Computed values

| Crystal | Space group | Case | Functional | Result |
|---|---|---|---|---|
| Lu2In | P63/mmc | on the lattice of Y2In | PBEsol+U | N(E) within ~0.2 eV of EF 1.141 states/eV per atom |
| SrRu2S4O2 | C2, no. 5 | - | AM05 | N(E) within ~0.2 eV of EF 0.508 states/eV per atom |
| La2GaSn2Ge | P-6m2, no. 187 | - | PBEsol | N(E) within ~0.2 eV of EF 0.517 states/eV per atom; modulus of rigidity (Hill average) 17.07 GPa; Hill-averaged Young's modulus 46.88 GPa; elastic stiffness constant C11 90.87 GPa; elastic stiffness constant C12 82.05 GPa; elastic stiffness constant C13 35.88 GPa |
| Ti2S | P-3m1, no. 164 | with the lattice vectors of Zr2S | PBEsol | N(E) within ~0.2 eV of EF 0.824 states/eV per atom; direction-averaged Drude plasma frequency 1.667 eV; Drude ħω_p (c-axis component) 1.919 eV; ρ × λ (directional average) 41.03 10⁻¹⁶ Ω m²; basal-plane resistivity scaling figure of merit (ρ0λ) 45.85 10⁻¹⁶ Ω m²; ρ0 × λ (∥ c) 33.89 10⁻¹⁶ Ω m² |
| ordered Sn0.5Ge1.5C | P3m1, no. 156 | at 7.5 GPa | M06-SX | N(E) within ~0.2 eV of EF 0.105 states/eV per atom |
| ordered W0.5Mo0.5Ru2Rh | Amm2, no. 38 | - | LAK | N(E) within ~0.2 eV of EF 0.591 states/eV per atom |
| MgTaCo2 | P4/mmm | +0.8% biaxial strain in the (001) plane | LDA | N(E) within ~0.2 eV of EF 0.925 states/eV per atom; Fermi velocity averaged over the Fermi surface 2.538 10⁵ m/s; spin polarization near the Fermi level 6.71 %; largest single-site spin moment (m_max) 0.157 Bohr magnetons |
| Co2Al2Si | P-3m1, no. 164 | - | HSE06 | N(E) within ~0.2 eV of EF 0.425 states/eV per atom; modulus of rigidity (Hill average) 104.0 GPa; Hill-averaged Young's modulus 261.7 GPa; elastic stiffness constant C11 316.2 GPa; elastic stiffness constant C12 144.2 GPa; elastic stiffness constant C13 95.97 GPa |
| ordered Ge0.25Si0.75 | R-3, no. 148 | uniaxially strained by +1% along [0001] | GFN1-xTB (tight binding) | N(E) within ~0.2 eV of EF 0.138 states/eV per atom; strain-induced change in total energy 0.728 meV per atom; uniaxial stress σ (positive in tension) 1.148 GPa |
| Mn2Co3Ga | Cmmm, no. 65 | - | AM05 | N(E) within ~0.2 eV of EF 0.580 states/eV per atom; spin polarization near the Fermi level 64.71 %; largest single-site spin moment (m_max) 2.765 Bohr magnetons |
| NbMn4Cd | F-43m, no. 216 | with the lattice vectors of NbMn4In | rSCAN | N(E) within ~0.2 eV of EF 0.460 states/eV per atom; spin polarization near the Fermi level 18.33 %; largest single-site spin moment (m_max) 3.732 Bohr magnetons |
| Cu2Zn4AlSi | P-6m2, no. 187 | - | TASK | N(E) within ~0.2 eV of EF 0.247 states/eV per atom |